Simulation summary

Formula & Space group & Case & Functional & Remark & Lowest stable charge [e] \\
\hline
alpha-quartz SiO$_{2}$ & - & C substitutional on Si adjacent to the Na interstitial & HSE06 & the host may rearrange around C_Si–Na_i(-2); some electrons of C_Si–Na_i(-2) may be the host's own; C_Si–Na_i can rearrange into a lower defect; shallow levels aren't counted & -2 \\
HfO$_{2}$ & Pca2$_{1}$ & Al substitutional on Hf adjacent to an Y substitutional on Hf & HSE06 & shallow levels aren't counted & -2 \\